rhombohedral nickel perchlorate (Ni(ClO4)2) in R-3, No. 148, 300 K by r2SCAN+rVV10 → lattice thermal conductivity within one 100 nm grain (a) 3.1 W/(m K), lattice thermal conductivity within one 100 nm grain (b) 3.1 W/(m K), lattice thermal conductivity within one 100 nm grain (c) 1.2 W/(m K)
NASICON-type sodium zirconium arsenate, 300 K by r2SCAN meta-GGA → lattice thermal conductivity within one 100 nm grain (c) 1.4 W/(m K)
monoclinic Dy(OH)2Cl in P2_1/m, No. 11, 300 K by r2SCAN+rVV10 → lattice thermal conductivity within one 100 nm grain (c) 2.0 W/(m K)
Tl3PO4 in P63, at 300 K by r2SCAN meta-GGA → lattice thermal conductivity within one 100 nm grain (c) 1.0 W/(m K)
kieserite-type MnSeO4·H2O, 300 K by r2SCAN+U → lattice thermal conductivity within one 100 nm grain (a) 2.5 W/(m K), lattice thermal conductivity within one 100 nm grain (b) 2.1 W/(m K), lattice thermal conductivity within one 100 nm grain (c) 2.2 W/(m K)
scheelite-type potassium perrhenate, 300 K by r2SCAN meta-GGA → lattice thermal conductivity within one 100 nm grain (a) 0.88 W/(m K), lattice thermal conductivity within one 100 nm grain (b) 0.88 W/(m K)
orthorhombic Na2Ca2(CO3)3 in Amm2, No. 38, 300 K by r2SCAN meta-GGA → lattice thermal conductivity within one 100 nm grain (a) 1.9 W/(m K)
CsCaP3O9 in Pnma, at 300 K by r2SCAN meta-GGA → lattice thermal conductivity within one 100 nm grain (b) 0.87 W/(m K), lattice thermal conductivity within one 100 nm grain (c) 0.77 W/(m K)
La2MgMnO6 in R-3, at 300 K by r2SCAN+U → lattice thermal conductivity within one 100 nm grain (a) 2.3 W/(m K), lattice thermal conductivity within one 100 nm grain (b) 2.3 W/(m K), lattice thermal conductivity within one 100 nm grain (c) 2.9 W/(m K)
ZnMoO4 in P-1, at 300 K by r2SCAN meta-GGA → lattice thermal conductivity within one 100 nm grain (a) 1.4 W/(m K), lattice thermal conductivity within one 100 nm grain (c) 1.2 W/(m K)
Sr2BN2Br in R-3m, at 300 K by r2SCAN meta-GGA → lattice thermal conductivity within one 100 nm grain (a) 6.0 W/(m K), lattice thermal conductivity within one 100 nm grain (b) 6.0 W/(m K), lattice thermal conductivity within one 100 nm grain (c) 2.5 W/(m K)
tetragonal aluminum niobate (AlNbO4) in I4_1md, No. 109, 300 K by r2SCAN meta-GGA → lattice thermal conductivity within one 100 nm grain (a) 3.9 W/(m K), lattice thermal conductivity within one 100 nm grain (b) 3.9 W/(m K), lattice thermal conductivity within one 100 nm grain (c) 3.1 W/(m K)
MnP4O11 in P21/c, at 300 K by r2SCAN+U → lattice thermal conductivity within one 100 nm grain (a) 1.0 W/(m K), lattice thermal conductivity within one 100 nm grain (c) 1.2 W/(m K)
orthorhombic ammoniated mercury (Hg(NH2)Cl) in Pmma, No. 51, 300 K by r2SCAN+rVV10 → lattice thermal conductivity within one 100 nm grain (a) 3.2 W/(m K), lattice thermal conductivity within one 100 nm grain (b) 0.89 W/(m K), lattice thermal conductivity within one 100 nm grain (c) 1.0 W/(m K)
orthorhombic sodium bis(oxalato)borate (NaBC4O8) in Cmcm, No. 63, 300 K by r2SCAN meta-GGA → lattice thermal conductivity within one 100 nm grain (a) 1.1 W/(m K), lattice thermal conductivity within one 100 nm grain (c) 1.3 W/(m K)
K3Y(BO3)2 in Pnnm, at 300 K by r2SCAN meta-GGA → lattice thermal conductivity within one 100 nm grain (a) 0.95 W/(m K), lattice thermal conductivity within one 100 nm grain (c) 1.3 W/(m K)
trigonal chromium potassium sulfate (KCr(SO4)2) in P-3, No. 147, 300 K by r2SCAN+U → lattice thermal conductivity within one 100 nm grain (a) 2.8 W/(m K), lattice thermal conductivity within one 100 nm grain (b) 2.8 W/(m K)
trigonal BSeF in P3m1, No. 156, 300 K by r2SCAN+rVV10 → lattice thermal conductivity within one 100 nm grain (a) 13 W/(m K), lattice thermal conductivity within one 100 nm grain (b) 13 W/(m K), lattice thermal conductivity within one 100 nm grain (c) 1.2 W/(m K)
rhombohedral HfTa(PO4)3 in R3c, No. 161, 300 K by r2SCAN meta-GGA → lattice thermal conductivity within one 100 nm grain (a) 1.4 W/(m K), lattice thermal conductivity within one 100 nm grain (b) 1.4 W/(m K), lattice thermal conductivity within one 100 nm grain (c) 1.2 W/(m K)
rhombohedral Be2(BO3)F in R-3c, No. 167, 300 K by r2SCAN meta-GGA → lattice thermal conductivity within one 100 nm grain (a) 12 W/(m K), lattice thermal conductivity within one 100 nm grain (b) 12 W/(m K), lattice thermal conductivity within one 100 nm grain (c) 11 W/(m K)
rhombohedral potassium metaborate (KBO2) in R-3c, No. 167, 300 K by r2SCAN meta-GGA → lattice thermal conductivity within one 100 nm grain (c) 0.87 W/(m K)
alpha-quartz-type FePO4 in P3121, at 300 K by r2SCAN+U → lattice thermal conductivity within one 100 nm grain (a) 1.7 W/(m K), lattice thermal conductivity within one 100 nm grain (b) 1.7 W/(m K), lattice thermal conductivity within one 100 nm grain (c) 3.0 W/(m K)
Na2Ca3B5O8(SO4)2(OH)2Cl in C2/c, at 300 K by r2SCAN meta-GGA → lattice thermal conductivity within one 100 nm grain (a) 1.6 W/(m K)
rhombohedral ZrNb(PO4)3 in R3c, No. 161, 300 K by r2SCAN meta-GGA → lattice thermal conductivity within one 100 nm grain (a) 1.6 W/(m K), lattice thermal conductivity within one 100 nm grain (b) 1.6 W/(m K), lattice thermal conductivity within one 100 nm grain (c) 1.4 W/(m K)